Calculated properties

monoclinic VO2 (P21/c) was studied in r2SCAN+U, where its maximum magnetic moment on an individual atom equals 0.82 μB, its magnetisation μ0M equals 0.39 T and its lowest energy among non-FM spin configurations, referenced to FM equals 17 meV per magnetic atom.

V5O9 (C2/m) was studied in r²SCAN (remark: the magnetic order is undecided), where its maximum magnetic moment on an individual atom equals 1.27 μB, its magnetisation μ0M equals 0.53 T, its spin polarization ratio at the Fermi energy (absolute value) equals 100 % and its lowest energy among non-FM spin configurations, referenced to FM equals 0.0 meV per magnetic atom.

Within r²SCAN, A15 Nb3Au (remark: the magnetic order is undecided) is found to have a maximum magnetic moment on an individual atom of 0.14 μB, a magnetisation μ0M of 0.11 T, a spin polarization ratio at the Fermi energy (absolute value) of 14 % and a lowest energy among non-FM spin configurations, referenced to FM of 2 meV per magnetic atom.

Ba3LaAl8 (Pmma) was studied in r²SCAN (remark: the magnetic order is undecided), where its maximum magnetic moment on an individual atom equals 0.23 μB, its magnetisation μ0M equals 0.03 T and its spin polarization ratio at the Fermi energy (absolute value) equals 37 %.